Simulation summary

PBEsol + Boltzmann transport with a constant mean free path predicts that Ba5Ga5Sn in P-6m2, no. 187 (r2SCAN-relaxed structure) (remark: the same calculation in r2SCAN missed its lab check; may not be converged) has a Hall carrier concentration n_H at 295 K (from the magnitude of the mean R_H) of 0.583 ×10²² cm⁻³ and a Hall mobility μ_H at 295 K per nanometer of mean free path of 2.85 cm²/Vs.
optB88-vdW//rev-vdW-DF2 predicts that the dissociation of adsorbed CHCH2CCCHCHC into adsorbed CHCHCCCHCHC and H on Ir(211) (remark: not checked against measurements) has a ΔE of reaction with adsorbates at infinite separation of -0.39 eV.
r2SCAN predicts that an O atom (bonded to 2 Ga and 1 Zn; to 3 Ga and 1 Zn without the defect; 2.33 Å from the defect) at an O vacancy holding one H (charge -1; as H on metal; the missing O was bonded to 2 Ga and 2 Zn; nearest metals Ga at 1.4 Å, Ga at 1.7 Å, Ga at 2.1 Å, Ga at 3.0 Å and Ga at 3.6 Å) in a-GaZnO (Ga:Zn = 5:1) (remark: such values missed their lab check; a learned potential made the glass; metals trap two of the electrons, and in HSE06 such forms are almost never as stable as charge +1) has a C_Q(¹⁷O) of 5.22 MHz and a η (EFG) of 0.53.
r2SCAN predicts that copper in Fm-3m, no. 225 (uniaxial tension along [100] superimposed on a constant hydrostatic tensile stress of 2 GPa, other stress components relaxed, stress and strain relative to the hydrostatic state) has a dilatation at 1% applied strain in tension of 0.2 %, a dilatation at 2.5% applied strain in tension of 0.5 %, a dilatation at 5% applied strain in tension of 1.2 %, a dilatation at 7.5% applied strain in tension of 2.1 % and a dilatation at 10% applied strain in tension of 3.0 %.
r2SCAN+rVV10//rev-vdW-DF2 gives Co(CO)(NO)* → Co(CO)* + NO* on Co/Si-terminated CoSi2(110) (remark: this method puts whole depositions too far uphill) a ΔE of reaction with adsorbates at infinite separation of -1.00 eV.
binary-encounter-Bethe (BEB) theory on Hartree-Fock orbitals with an ωB97M-V threshold predicts that gaseous Co(NO) (name: nitrosylcobalt) (remark: not checked against measurements; its ionization threshold is unsure; Hartree-Fock's electronic state may differ from DFT's; a ground state's spin is unsure; spin-contaminated; lacks the spin-orbit correction) has a Maxwellian-averaged ionization rate coefficient at an electron temperature of 2 eV of 3.8e-16 m³/s, a Maxwellian-averaged ionization rate coefficient at an electron temperature of 3 eV of 2.2e-15 m³/s, a Maxwellian-averaged ionization rate coefficient at an electron temperature of 5 eV of 1e-14 m³/s and a Maxwellian-averaged ionization rate coefficient at an electron temperature of 10 eV of 4.5e-14 m³/s.
RPBE//rev-vdW-DF2 predicts that the elementary step cyclo[CH2CH2CHCHCH2CHCHCH]* + O* -> cyclo[CCH2CH2CHCHCH2CHCH]* + OH* on the Rh(211) surface (remark: not checked against measurements) has a ΔE of reaction with adsorbates at infinite separation of -0.33 eV.
LAK on r2SCAN geometries gives an O vacancy (charge +1; the missing O was bonded to 3 Ga; nearest metals Ga at 1.7 Å, Ga at 2.0 Å, Ga at 2.3 Å, Ga at 3.1 Å and Ga at 3.6 Å) in amorphous Ga2O3 (remark: not checked against measurements; a learned potential made the glass; this form is never the stable one in HSE06) a standard deviation of the complete electron paramagnetic resonance line shape from hyperfine coupling to indium, gallium and hydrogen nuclei of 79.3 mT, a root-mean-square width of the entire electron spin resonance spectrum arising from indium, gallium and hydrogen hyperfine interactions (neglecting the nucleus that broadens it most) of 10.4 mT and a spin-density participation ratio normalised to a cell of about 180 atoms of 0.035.
ωB97M-V/SMD//B3LYP-D4 predicts that the splitting of the germanium–hydrogen bond of Ge(GeH3)2(SiH3)–H (a cluster mimicking SiGe) by solvent water (direct pathway with no adduct intermediate, in pure water, 3 extra water molecules treated explicitly) (remark: this method missed its lab check; the change with temperature is unreliable; ωB97M-V's barriers for Ge and SiGe are far above those from measured etch rates) has a Δ‡G at 80 °C (greatest increase from the reactants or any preceding local minimum) of 205.0 kJ/mol, a log₁₀(k_TST/s⁻¹) per bond (pure H₂O, 80 °C) of -17.5, a Δ‡G at 160 °C (greatest increase from the reactants or any preceding local minimum) of 219.1 kJ/mol and a log₁₀(k_TST/s⁻¹) per bond (pure H₂O, 160 °C) of -13.5.
transition-state theory on HSE06-D3(BJ)//r2SCAN+rVV10 predicts that the etch step (*NH)2(*O)SiF + HF(g) → (*NH)2SiF2 + *OH (HF breaking the Si-O back bond; NH in place of two of the site's O neighbours) on α-cristobalite SiO2(101) slab terminated by 4.9 single Si–OH groups per nm² of surface (simulation cell of 1.63 nm²) (remark: r2SCAN+rVV10 missed its lab check on barriers) has a log10 of the rate of passage through the TS in s⁻¹ per free site from the gas-phase reactant at 1 Torr and 25 °C of -17.9, a log10 of the rate of passage through the TS in s⁻¹ per free site from the gas-phase reactant at 1 Torr and 250 °C of -9.3, a log10 of the rate of passage through the TS in s⁻¹ per free site from the gas-phase reactant at 1 Torr and 600 °C of -4.7, a common logarithm of the rate coefficient in s⁻¹ for crossing the barrier from the adsorbed state at 25 °C of -17.8, a common logarithm of the rate coefficient in s⁻¹ for crossing the barrier from the adsorbed state at 250 °C of -5.1 and a common logarithm of the rate coefficient in s⁻¹ for crossing the barrier from the adsorbed state at 600 °C of 1.7.
r2SCAN+rVV10 gives Hf(MeCp)2Me(OMe) adsorbed on 4H-SiC(0001), with one OH on each top Si atom (adsorbed without dissociation, 0.56/nm²) (remark: an idealized termination) a closest nonbonded contact between adsorbate H and surface O of 2.34 angstrom and a largest change in d(Hf–C) from the free to the adsorbed molecule of -0.013 angstrom.
HSE06 ΔSCF on r2SCAN+rVV10 geometries predicts that an I atom (bonded to Hf of the surface; accepting an H bond from O) of reacted HI (split into I (on Hf) and H (on O)) on amorphous HfO2 with 6.7 OH groups/nm² (adsorbed at a surface density of 0.84 × 10¹⁴ per cm²) (remark: not checked against measurements; one small patch, and a learned potential made the glass; other products may be lower) has an I 3d5/2 XPS chemical shift referenced to the I atom bonded to H in the free HI molecule of -4.66 eV.
harmonic transition-state theory on rev-vdW-DF2 predicts that the loss of one H atom from adsorbed CH3C to the N/Ti-terminated TiN(100) surface, leaving CH2C* and H* (remark: this method missed its lab check on barriers; the saddle has no imaginary mode on a rigid slab) has a log10(k_f/s⁻¹) at 200 °C of 3.0, a log10(k_f/s⁻¹) at 300 °C of 4.6, a log10(k_f/s⁻¹) at 400 °C of 5.7 and a log10 k_b (s⁻¹ per site, unit coverages) at 300 °C of 8.9.
optB88-vdW//rev-vdW-DF2 gives RuCl* + * → Ru* + Cl* on Al-terminated RuAl(100), with * a surface site (remark: the same calculation in rev-vdW-DF2 missed its lab check) an activation energy (E_a) relative to the adsorbed reactant state of 0.53 eV.
r2SCAN+rVV10//rev-vdW-DF2 gives the reaction RuCp2* + H* → Ru(Cp)* + CpH* on Ru(10-15) (remark: this method puts whole depositions too far uphill) a ΔE of reaction with adsorbates at infinite separation of -1.34 eV.
r2SCAN with semicore states predicts that an O atom (bonded to 4 In at 2.18 to 2.27 Å) in a-InGaZnO4 cooled at a rate of 270 × 10¹² K/s (quenched, defect-free, sample ID 8) (remark: such values missed their lab check; a learned potential made the glass) has a C_Q(¹⁷O) of -1.99 MHz.